Calculated properties

compound & case & functional & remark & Ga 1s binding energy shift in the initial-state approximation, relative to the Ga mean in the pristine film [eV] & change in the atom's initial-state Ga 1s binding energy on introducing the defect [eV] \\
\hline
gallium zinc oxide (amorphous, 5 Ga per 1 Zn) & Ga atom (bonded to 5 O; 3.71 Å from the defect) at an O vacancy (charge +2; the missing O was bonded to 3 Ga; nearest metals Ga at 1.5 Å, Ga at 2.0 Å, Ga at 2.8 Å, Ga at 3.0 Å and Ga at 3.4 Å) & r2SCAN & not checked against measurements; a learned potential made the glass; without the cell's charged background, about 0.2 eV higher per unit of positive charge; with the core hole its sign may differ & -0.32 & 0.00 \\
amorphous-phase Ga2O3 & Ga atom (bonded to 6 O; 3.96 Å from the defect) at an O vacancy with one H 3.0 Å away (charge -1; as H on metal; the missing O was bonded to 3 Ga; the metals nearest to the vacant site are Ga at 1.0 Å, Ga at 1.8 Å, Ga at 2.5 Å, Ga at 3.0 Å and Ga at 3.2 Å) & r2SCAN & not checked against measurements; a learned potential made the glass; metals trap two of the electrons; includes a lasting rearrangement of the glass; without the cell's charged background, about 0.2 eV higher per unit of positive charge; with the core hole its sign may differ & -0.69 & -0.09 \\
amorphous oxide with a metal composition of In:Ga:Zn = 2:3:1 & Ga atom (bonded to 4 O; 3.75 Å from the defect) at interstitial H (charge -1; as H on metal; nearest metals In at 1.9 Å, In at 1.9 Å, In at 2.8 Å, Ga at 3.0 Å and Ga at 3.1 Å) & r2SCAN & not checked against measurements; a learned potential made the glass; usually not the lowest form at this charge; includes a lasting rearrangement of the glass; without the cell's charged background, about 0.2 eV higher per unit of positive charge; with the core hole its sign may differ & -0.61 & -0.68 \\
indium gallium oxide (amorphous, 1 In per 1 Ga) & Ga atom (bonded to 4 O; 3.48 Å from the defect) at an O vacancy with one H 3.0 Å away (charge +1; as H on metal; the missing O was bonded to 2 In and 2 Ga; the metals nearest to the vacant site are In at 2.2 Å, Ga at 2.4 Å, Ga at 2.4 Å, In at 2.8 Å and Ga at 3.4 Å) & r2SCAN & not checked against measurements; a learned potential made the glass; without the cell's charged background, about 0.2 eV higher per unit of positive charge; with the core hole its sign may differ & 0.08 & -0.01 \\